Calculated properties

Within r²SCAN, an O atom (bonded to 4 In; 3.55 Å from the defect) at an O vacancy (charge 0; the missing O was bonded to 2 In and 2 Zn; nearest metals In at 1.7 Å, In at 2.0 Å, Zn at 2.1 Å, Zn at 2.5 Å and In at 3.6 Å) in a-In-Zn-O (cation ratio In:Zn = 1:1) (remark: such values missed their lab check; a learned potential made the glass) is found to have a ¹⁷O quadrupole coupling C_Q (eQV_zz/h) of -3.06 MHz and an asymmetry parameter of the nuclear quadrupole interaction of 0.51.

Within ωB97X-D3(BJ), the transition state for the gas-phase ligand-exchange reaction In(CH₃)₃ + TiCl₄ → In(CH₃)₂Cl + Ti(CH₃)Cl₃ (singlet reaction channel) is found to have a length of the breaking In–C bond of 2.19 Å, a MBO(In–C) for the breaking bond of 0.86, a length of the breaking Ti–Cl bond of 2.23 Å, a MBO(Ti–Cl) for the breaking bond of 0.99, an In···Cl separation in the nascent bond of 2.75 Å and a Mayer bond order of the forming In-Cl bond of 0.19.

CH3CHOH adsorbed on Ru(0001) precovered with 2.9 tmm per nm² (1.02 nm² cell, tmm: trimethylenemethane) was studied in optB88-vdW//rev-vdW-DF2 (remark: the same calculation in rev-vdW-DF2 missed its lab check on clean surfaces), where its ΔEf (vs. CH₄(g), H₂O(g), H₂(g)) equals 2.29 eV and its E_ads − E_ads(clean surface), positive if weaker equals 1.03 eV.

Within r2SCAN+rVV10, polar orthorhombic (Pca21) HfO2 with Ce on 12.5% of the cation sites ((111) film at -2% biaxial strain, one quasi-random Hf28Ce4O64 cell, lowest unconstrained path found for polarization reversal in 32 formula units) (remark: not checked against measurements; the saddle is unconfirmed) is found to have a ferroelectric switching barrier of 34.6 meV per formula unit.

Within PBEsol on HSE06 geometries, a copper dopant on a lanthanum site in hexagonal La₂O₃ in P3̄m1, #164 (charge +2, spin 1, about C1 symmetry, nucleus: Cu with 4 O at 1.84 to 1.88 Å and 2 La at 3.21 to 3.22 Å, part of the defect, 3.66 Å from the atom with the most spin) (remark: transition-metal guests' couplings missed their lab check; a lower, rearranged state exists) is found to have an A_iso(⁶³Cu) of -5.77 MHz and a dipolar ⁶³Cu hyperfine coupling A_dip (A∥ = A_iso + 2A_dip) of 2.31 MHz.

Nb at the coincidence boundary between Cu (111) and Ru (0001) (one impurity atom per 0.72 nm², near-coincidence match of 13:12 surface cells, in-plane rotation 16.1°, misfit accommodated by straining the ruthenium -2.7% and -2.7%) was studied in RPBE (remark: the same calculation in r2SCAN missed its lab check; an idealized interface, with no sites tried inside the Ru; the conductor would break within itself first), where its Rice-Wang ΔW_sep per solute, solute retained on the cleaved Cu surface (< 0 embrittling) equals 0.99 eV.

Mo(CH₂CHCHCH₂)(CH₂CHCCH₂) adsorbed on Mo(110) with an O precoverage of 8.0 nm⁻² (slab cell with a surface area of 1.12 nm²) was studied in rev-vdW-DF2 (remark: the layer rearranges into a higher form than its reference, and a lower one may exist), where its q_ads (Bader) equals -0.97 e, its adsorption-induced work function change equals -1.10 eV and its upper end of the adsorbate's harmonic vibrational spectrum equals 3125 cm-1.

interstitial O near the interface of SiO2 on Si0.75Ge0.25(001) strained to Si (1.8 Å into the Si0.75Ge0.25 from interface 1, bonded to 2 Si at charge 0, bonded to 2 Si at charge -2) was studied in HSE (remark: one site in one model; one charge is only metastable; the defect moves or rebonds away from this site; its depth differs with its charge; this method missed its lab check), where its trap energy ET − EV for the 0/-2 transition, with respect to the Si₀.₇₅Ge₀.₂₅ valence band equals 2.43 eV, its conduction band minimum of Si₀.₇₅Ge₀.₂₅ minus the (0/-2) charge transition level equals -1.52 eV, its thermodynamic charge-state transition energy (0/-2) measured from the valence band top of amorphous SiO₂ equals 6.21 eV and its CTL (0/-2) depth below the a-SiO₂ CBM equals 1.26 eV.

SiHI₂ on Co/Si-terminated CoSi(100) in the presence of preadsorbed CH₂CHCH₂ (3.4 × 10¹⁴ cm⁻²) (slab cell with a surface area of 1.17 nm²) was studied in rev-vdW-DF2 (remark: this method missed its lab check on clean surfaces; the layer rearranges into a higher form than its reference, and a lower one may exist), where its ΔEf (vs. HI(g), SiH₄(g), H₂(g)) equals -2.77 eV and its E_ads − E_ads(clean surface), positive if weaker equals 1.08 eV.

Within binary-encounter-Bethe (BEB) theory on G0W0 levels//ωB97X-D3(BJ), gaseous WBr2 (name: tungsten dibromide) (remark: not checked against measurements) is found to have a total electron ionization cross section at 50 eV of 14.7 Å², a total electron ionization cross section at 70 eV of 14.7 Å², a total electron ionization cross section at 100 eV of 13.7 Å², a total electron ionization cross section at 200 eV of 10.3 Å², a total electron ionization cross section at 500 eV of 5.81 Å² and a total electron ionization cross section at 1000 eV of 3.46 Å².

Al on Sn's site next to Ga on Sn's site in rutile SnO2 in P42/mnm (charge -1, spin 1/2, about Cs symmetry, nucleus: Sn with 6 O at 2.05 to 2.09 Å, 4.79 Å from the atom with the most spin, mean of 2 alike) was studied in r2SCAN on HSE06 geometries (remark: the isotropic part lacks core polarization), where its isotropic component of the tin-119 hyperfine tensor equals 17.1 MHz and its axial component b of the tin-119 hyperfine tensor (A∥ = A_iso + 2b) equals -0.70 MHz.

Within r²SCAN, La on Si's site near the interface of nitrided SiO2 on the polar faces of 4H-SiC (2.9 Å into the 4H-SiC from interface 1, the Si face, (0001), of 4H-SiC against nitrided SiO2) (remark: one site in one model; a metastable level in HSE06) is found to have an Et − Ev (+1/0), 4H-SiC of 0.13 eV.

a wurtzite-phase AlN (0001) layer between two grounded Ru (0001) contacts (8 cation planes thick, hcp Ru strained to fit the film, abrupt single-domain model, with 1 N added for each outermost cation at its top interface, polarized away from the top interface) was studied in PBEsol with a finer k-mesh on r2SCAN+rVV10 geometries (remark: not checked against measurements; includes any change in the interface's reconstruction), where its uncorrected reaction energy for N uptake by the stoichiometric interface from N₂ at 0 K equals 0.60 eV per N added.

Within r²SCAN, an O atom (bonded to 4 In; 3.01 Å from the defect) (the higher in coupling of 2 such) at an O vacancy with one H 2.9 Å away (charge -1; as H on metal; the missing O was bonded to 3 In and 1 Zn; the metals nearest to the vacant site are In at 1.9 Å, In at 2.1 Å, Zn at 2.2 Å, In at 2.2 Å and In at 3.6 Å) in amorphous oxide with a metal composition of In:Ga:Zn = 4:1:1 (remark: such values missed their lab check; a learned potential made the glass; it may ionize in a larger cell; metals trap two of the electrons, and in HSE06 such forms are almost never as stable as charge +1; the sign means little, as η is near 1) is found to have a ¹⁷O quadrupole coupling C_Q (eQV_zz/h) of 1.95 MHz and an asymmetry parameter of the nuclear quadrupole interaction of 0.95.

The etch step (*Si)CH3 + H(g) → *Si• + CH4(g) (H• breaking the last C-Si back bond, from the C side; once the site has reacted with 2 H2) on 4H-SiC(0001̄) with a single hydrogen atom chemisorbed on each first-layer C atom (A_cell = 0.98 nm²) was studied in transition-state theory on RPBE//r2SCAN+rVV10 (remark: r2SCAN+rVV10 missed its lab check on barriers; a lower path may exist; on the hexagonally stacked one of this polytype's two terraces; semilocal DFT tends to lower or remove radicals' barriers), where its decadic logarithm of the barrier-crossing frequency per vacant site in s⁻¹ from the gas at 1 Torr and 25 °C equals 1.0, its decadic logarithm of the barrier-crossing frequency per vacant site in s⁻¹ from the gas at 1 Torr and 250 °C equals 2.9 and its decadic logarithm of the barrier-crossing frequency per vacant site in s⁻¹ from the gas at 1 Torr and 600 °C equals 3.9.

one Hf atom on free-standing monolayer 1T-HfS2 with two S vacancies, one in each face and as close as they can be was studied in RPBE on r2SCAN+rVV10 geometries (remark: the same calculation in r2SCAN+rVV10 missed its lab check), where its transition-state energy for penetration relative to the free atom equals -3.01 eV and its energy of the penetration transition state referenced to the adatom on the pristine sheet equals 1.18 eV.

Within binary-encounter-Bethe (BEB) theory on G0W0 levels//ωB97X-D3(BJ), gaseous ZrH (name: zirconium monohydride) (remark: not checked against measurements; a ground state's spin is unsure) is found to have a k_ion (Maxwellian electrons, kBT = 2 eV) of 2.2e-15 m³/s, a k_ion (Maxwellian electrons, kBT = 3 eV) of 9.3e-15 m³/s, a k_ion (Maxwellian electrons, kBT = 5 eV) of 3.3e-14 m³/s and a k_ion (Maxwellian electrons, kBT = 10 eV) of 1e-13 m³/s.

The etch step *NH2 + *NH → *N + NH3(g) (NH3 forming from NH2 and a neighbouring NH; once the site has reacted with 3 HBr) on β-Si₃N₄(0001) (clean surface) (A_cell = 1.50 nm²) was studied in RPBE//r2SCAN+rVV10 (remark: not checked against measurements; the initial surface may have a lower form; the surface is metastable, as it has a lower form), where its ΔEr (final state: separated products) equals 0.83 eV and its E(adsorbed products) − E(reactants), before desorption equals -0.26 eV.

Within r2SCAN+rVV10, the reaction YBr* + 2 F* → Y vacancy + YF2Br(g) at a top Y atom (originally bonded to 8 F) on YF₃(010) slab (1.66 nm² slab cell) (remark: not checked against measurements) is found to have an etch product desorption energy of 6.43 eV.

An In atom (bonded to 5 O at 2.08 to 2.46 Å) in a-In-Ga-O (cation ratio In:Ga = 2:1) (pristine, quenched model 4) was studied in r²SCAN (remark: such values missed their lab check, which had only other elements; a learned potential made the glass), where its ¹¹⁵In NQCC (C_Q) equals -190 MHz and its asymmetry parameter of the nuclear quadrupole interaction equals 0.04.

Mg on C's site next to N on C's site in C in Fd-3m (charge 0, spin 1/2, about Cs symmetry, nucleus: N with 3 C at 1.48 Å and 1 Mg at 1.80 Å, part of the defect, 3.04 Å from the atom with the most spin) was studied in DD-PBE0 on HSE06 geometries, where its a_iso(¹⁴N) equals -1.48 MHz, its dipolar hyperfine coupling T of ¹⁴N (A∥ = A_iso + 2T) equals 0.13 MHz, its ¹⁴N quadrupole coupling constant e²qQ/h equals -7.08 MHz and its Voronoi atomic spin population ρ equals 0.000 electrons.

a near-interface Si-O bond in nitrided SiO₂ on Si(001) (0.9 Å into the amorphous SiO2 from interface 1, total charge 0, reaction: among the atoms of Si-O + HF, a step that breaks F-H and forms Si-F and O-H) was studied in r²SCAN (remark: one path at one site in one model; not checked against measurements), where its reaction energy equals 1.02 eV.

Within ωB97M-V//ωB97X-D3(BJ), the pre-reactive complex for gas-phase ligand exchange between In(CH₃)₂F and Al(CH₃)₃ to form In(CH₃)₃ and Al(CH₃)₂F (calculated as a singlet) (remark: not checked against measurements) is found to have a ΔH(298 K) relative to separated reactants of -38.3 kJ mol⁻¹.

Within DD-PBE0 on HSE06 geometries, a calcium dopant on an yttrium site complexed with a nitrogen dopant on an oxygen site in bixbyite Y₂O₃ (charge +2, spin 1, on the Y site with 6 O at a mean 2.28 Å, about C1 symmetry, nucleus: Y with 6 O at 2.13 to 2.62 Å, 3.37 Å from the atom with the most spin) is found to have a Voronoi atomic spin population ρ of 0.006 electrons.

Within RPBE on r2SCAN geometries, vacancy-assisted copper migration in NiSi₂ in Fm3̄m, #225 (replacing silicon, with a silicon-site vacancy as its partner) (remark: not checked against measurements) is found to have a vacancy–solute binding energy, positive for attraction of -0.25 eV.

CO adsorbed on the Al-terminated Ni₂Al₃(101̄1) surface was studied in detailed balance with unit sticking on optB88-vdW//rev-vdW-DF2 (remark: the same calculation in rev-vdW-DF2 missed its lab check on binding energies), where its log10 of the rate constant for desorption in s⁻¹ at 200 °C equals 1.9, its log10 of the rate constant for desorption in s⁻¹ at 300 °C equals 4.5 and its log10 of the rate constant for desorption in s⁻¹ at 400 °C equals 6.3.

Mg at the Cu(111)/Ta-terminated rock-salt TaN(111) coincidence interface (one solute per 0.72 nm² of interface, lattice-matched at 13:9 surface cells with a 13.9° twist, mismatch strain of -2.3% and -2.3% taken up by TaN) was studied in RPBE (remark: not checked against measurements; an idealized interface, with no sites tried inside the TaN; the partner has distorted), where its solute binding energy at the most stable site relative to a substitutional site in bulk Cu, negative if bound equals -0.20 eV.

the gas-phase formation of Pt(CH₃O)F₅ and HF from PtF₆ and CH₃OH by protonolysis was studied in ωB97X-D3(BJ) (remark: a species has a lower, rearranged form), where its ΔrS(298 K, 1 bar) equals 3.3 J/(mol K) and its reaction zero-point energy change ΔE_ZPE equals -12.2 kJ mol⁻¹.

An iridium dopant on a zinc site in Zn₂SnO₄ in P4₁22, #91 (at the 4a Wyckoff position with 6 O nearest neighbours, average distance 2.13 Å) was studied in HSE (remark: spin-orbit coupling matters here, and is left out; less sure for a partly filled d or f shell; the host's gap may be too narrow), where its E(2+/3+) - E_VBM equals 0.33 eV, its E_CBM - E(2+/3+) equals 2.98 eV, its E(1+/2+) - E_VBM equals 1.45 eV and its E_CBM - E(1+/2+) equals 1.86 eV.

Within GGA-PBEsol, the band of the antisymmetric C-H stretch of CH3 bonded to C (one mode per cell) at the reacting site after the step Pt(MeCp)Me3 → Pt(MeCp)Me2* + Me* on clean Ir(111) surface (1.0 nm² per periodic cell) (remark: other bonds also changed, which the equation doesn't show; the product may have lower forms) is found to have a mean bond length ⟨r⟩ of the stretching bonds of 1.102 Å.

Within DD-r2SCAN, O on N's site next to a vacancy of N in wurtzite GaN in P63mc (net spin 1 μB at charge +1 and 0 μB at charge 0) is found to have a mass-weighted lattice relaxation ΔQ between the +1 and 0 charge states of 2.88 amu^½ Å and a largest atomic displacement between the +1 and 0 charge states of 0.16 Å.

the third transition state in the aqueous cleavage of the Si-Si bond of SiH2(NH2)-SiH3 (a cluster model of silicon-rich nitride) by OH⁻ (3 further explicit waters, etchant at 1 mol/L, associative path; at this point: H transfer) was studied in B3LYP-D4/C-PCM, where its Si–Si distance to the leaving group equals 4.053 Å and its magnitude of the unstable-mode frequency equals 1079 cm-1.